| crystal | method | remark | n-SBH [eV] | p-SBH [eV] |
|---|---|---|---|---|
| ScPd on top of F-terminated diamond (111) | r²SCAN with HSE06 band edges | this method failed its lab check | 0.80 | 4.50 |
| P4/mmm FePd(001) on C2/m Gd3BiO3(100) | r²SCAN+rVV10 with HSE06 band edges | this method failed a lab check: a barrier's change between two metals on one substrate; 4f levels left out | 0.95 | -0.33 |
| MgCu₂ on top of ZnO (0001) | r²SCAN with HSE06 band edges | this method failed its lab check | -0.85 | 3.35 |
| PtCoO₂ (112̄0) [R3̄m]/SnSe (100) [Pnma] interface | r²SCAN+rVV10 with HSE06 band edges | this method failed a lab check: a barrier's change between two metals on one substrate | 0.36 | 0.62 |